At the AM05 level, TiNiSi2 (space group Pmmm) (on the lattice of TiPtSi2) shows a net magnetic moment of 0.0 μB per atom.
At the DFT-LDA level, MnCu4ZnAlGa (space group P4/mmm) (on the lattice of MnCu4ZnInGa) shows a net magnetic moment of 0.4 μB per atom.
According to TM, USiS (space group P4/nmm) (+2.4% biaxial strain in the (001) plane) has a net magnetic moment of 0.6 μB per atom.
According to r2SCAN meta-GGA, Sb2CrO2S3 (space group I4/mmm) (spins alternating (110) planes) has a net magnetic moment of 0.0 μB per atom.
At the DFT-LDA level, Ni3Pt4Cu (space group P4/mmm) shows a net magnetic moment of 0.3 μB per atom.
At the DFT (PBEsol) level, CsTiSe2 (space group C2/c) (-3% biaxial strain in the (100) plane, other dimensions held) shows a net magnetic moment of 0.2 μB per atom.
According to HSE06 hybrid DFT, Mn3Pt2Fe3 (space group R-3m) (remark: not the ground state) has a net magnetic moment of 2.9 μB per atom.
At the vdW-DF2 level, Mn4SnC2As (space group P-6m2) (remark: not the ground state) shows a net magnetic moment of 1.0 μB per atom.
According to r2SCAN meta-GGA, Fe3Ni (space group Immm) (at 2 GPa) has a net magnetic moment of 2.3 μB per atom.
At the DFT (PBEsol) level, MnCr6Al5 (space group Cmmm) (remark: doubtful) shows a net magnetic moment of 1.1 μB per atom.
According to r2SCAN0, V2OH2F2 (space group C2/c) has a net magnetic moment of 0.6 μB per atom.
According to DFT (PBEsol), Co5Ni2 (space group C2/m) has a net magnetic moment of 1.3 μB per atom.